compound	system	theory	remark	areal density of contacts between oxygen in the film and iron in the electrode [per nm²]	shortest O(film)–Fe(electrode) distance [Å]	average O(film)–Fe(electrode) contact distance [Å]	areal density of contacts between titanium in the film and iron in the electrode [per nm²]	shortest Ti(film)–Fe(electrode) distance [Å]	average Ti(film)–Fe(electrode) contact distance [Å]
shorted BaTiO₃-based FeCAP (P4mm phase, (001) orientation) with Fe(001) electrodes	16 cation planes thick, ending in TiO2 below and BaO above, bcc Fe strained to fit the film, abrupt single-domain model, polarized away from the top interface, at the interface that the polarization points toward	r²SCAN+rVV10	not checked against measurements	12.7	1.93	1.93	31.8	2.73	2.84